Calculations on germanium difluoride (101)/lithium niobite (0001) with r2SCAN+rVV10 with HSE06 band edges yield a valence band step from LiNbO2 to GeF2 of -3.50 eV and a conduction band step from LiNbO2 to GeF2 of -0.715 eV.
Calculations on potassium chloride (110)/sodium peroxide (10-10) with r2SCAN+rVV10 with HSE06 band edges yield a valence band step from NaO to KCl of -2.64 eV and a conduction band step from NaO to KCl of -0.0229 eV.
With r2SCAN+rVV10 with HSE06 band edges, we obtain for the SrSn(001)/bismuth oxyselenide (101) contact, lattice match 2 (remark: this method failed a lab check: a barrier's change between two metals on one substrate) an electron barrier height of -0.770 eV and a hole barrier height of 1.72 eV.
Calculations on IrPd2 [Cmcm] with r²SCAN yield an enthalpy of formation of 0.15 eV per atom.
Calculations on Fm-3m Co2FeSi(100) on Pnnm CuSe2(101) with r2SCAN+rVV10 yield an ideal work of separation of 2.79 J/m^2, a shortest interatomic distance across the interface of 2.27 Å and a contact potential Vc of -0.982 eV.
Calculations on a CuPd(110) coating on calcite-structured calcium carbonate (10−14) with r2SCAN+rVV10 with HSE06 band edges yield an electron barrier height of 3.96 eV.
With r2SCAN+rVV10, we obtain for the NdZn(110)/boron(01-12) interface a shortest interatomic distance across the interface of 2.18 Å and an interface dipole barrier of -1.30 eV.
With r2SCAN+rVV10 with HSE06 band edges, we obtain for magnesium sulfide (100)/dysprosium oxide (110) (remark: 4f levels left out) a valence band step from Dy2O3 to MgS of 1.41 eV and a conduction band step from Dy2O3 to MgS of -0.248 eV.
With r2SCAN+rVV10 with HSE06 band edges, we obtain for tetragonal barium titanate (110)/bismuth ferrite (11-20) a valence band step from BiFeO3 to BaTiO3 of -0.515 eV and a conduction band step from BiFeO3 to BaTiO3 of -0.611 eV.
With HSE06 with spin-orbit coupling where it matters, averaged at 300 K, over all directions, we obtain for BaCdAsF [P4/nmm] an average hole effective mass (HSE06) of 0.55 m_e.
Calculations on P-6m2 WN(10-10) on F-43m SiGe(110) with r2SCAN+rVV10 yield a shortest interatomic distance across the interface of 1.82 Å and an interface dipole barrier of 0.571 eV.
Calculations on Fm-3m CaF2(111) on Pmn21 Cu2HgSiSe4(010) with r2SCAN+rVV10 yield an ideal work of separation of 0.352 J/m^2, a shortest interatomic distance across the interface of 2.28 Å and an interface dipole barrier of -0.486 eV.